Computed values

## SrPbAsBr (space group Pmm2)
PBE+D3(BJ) results
orientationally averaged effective hole mass (harmonic average): 0.855 mₑ

## HfZr2O6 (space group C2, no. 5), -1.2% uniaxial strain along [100]
r²SCAN+rVV10 results
remark: doubtful
orientationally averaged effective hole mass (harmonic average): 2.469 mₑ

## BaSrHfGeO6 (space group F-43m, no. 216)
SCAN results
remark: doubtful
orientationally averaged effective hole mass (harmonic average): 1.179 mₑ

## low-temperature Na2Ti3Cl8
WC results
orientationally averaged effective hole mass (harmonic average): 5.078 mₑ

## Li2MnF6 (space group P4_2/mnm, no. 136), -2.4% biaxial strain in the (001) plane, other dimensions held
PBEsol results
remark: doubtful
orientationally averaged effective hole mass (harmonic average): 6.657 mₑ

## K2TaNbO6 (space group R3m, no. 160), +4.5% biaxial strain in the (0001) plane, other dimensions held
RPBE results
remark: doubtful
orientationally averaged effective hole mass (harmonic average): 1.839 mₑ

## PbCd2S3 (space group Cc), -2.4% uniaxial strain along [010]
PBEsol results
orientationally averaged effective hole mass (harmonic average): 1.198 mₑ
strain energy: 0.346 meV/atom
tension-positive uniaxial stress: -0.187 GPa

## GeHf5N8 (space group I-4, no. 82), -2.25% biaxial strain in the (001) plane
PBE results
remark: doubtful
orientationally averaged effective hole mass (harmonic average): 1.532 mₑ

## Cs2CdSnBr5Cl (space group Amm2, no. 38), on the lattice of Cs2PbSnBr5Cl
PBE+D3 results
orientationally averaged effective hole mass (harmonic average): 0.293 mₑ

## Sn3Hf3N8 (space group Imm2, no. 44), on the lattice of Sn3Ge3N8
PBEsol results
orientationally averaged effective hole mass (harmonic average): 0.649 mₑ

## Pb3SO6 (space group Cmcm, no. 63)
LAK results
remark: doubtful
orientationally averaged effective hole mass (harmonic average): 4.415 mₑ

## 4H-SiC (space group P63mc), +1.5% biaxial strain in the (0001) plane, other dimensions held
revPBE results
orientationally averaged effective hole mass (harmonic average): 0.595 mₑ
strain energy: 7.639 meV/atom
direction-averaged in-plane stress σip (positive for tension): 8.076 GPa
experiment: unstrained SiC (4H, P63mc): hole mass = 1 m_e (300 K)

## MoS2, sheet, +1.2% biaxial strain in its plane
PBEsol results
orientationally averaged effective hole mass (harmonic average): 2.910 mₑ
strain energy: 3.943 meV/atom
average in-plane stress (tensile positive): 1.988 N/m

## ZrSiC2 (space group P63mc), -1% biaxial strain in the (0001) plane
PBEsol results
orientationally averaged effective hole mass (harmonic average): 0.632 mₑ
strain energy: 2.855 meV/atom
direction-averaged in-plane stress σip (positive for tension): -3.426 GPa

## half-Heusler ZrCoSb
WC results
orientationally averaged effective hole mass (harmonic average): 1.259 mₑ

## wurtzite SiGe (space group P6_3mc, no. 186)
LDA results
orientationally averaged effective hole mass (harmonic average): 0.173 mₑ
shear modulus (VRH average): 58.42 GPa
Hill Young's modulus EH: 142.9 GPa
elastic tensor component C11: 173.9 GPa
elastic tensor component C12: 48.96 GPa